{"formula": "wurtzite-derived Mg2SbN3", "sg": "Cmc21", "xc": "HSE", "mean atomic volume [Å³/atom]": 13}
{"formula": "BaSrNi2S6", "sg": "No. 187", "case": "1 + 1 superlattice", "xc": "GGA-PBEsol", "remark": "doubtful: the average over energy may be far from the value at the Fermi level itself, and can even change the other way", "DOS near EF (about ±0.4 eV) [states/eV per atom]": 0.542}
{"formula": "Y4Zn2MgAl", "sg": "No. 123", "case": "1 + 1 superlattice", "xc": "r²SCAN", "computed Eg [eV]": 0.0}
{"formula": "YLu", "sg": "No. 187", "case": "1 + 1 superlattice", "xc": "LAK", "computed Eg [eV]": 0.0}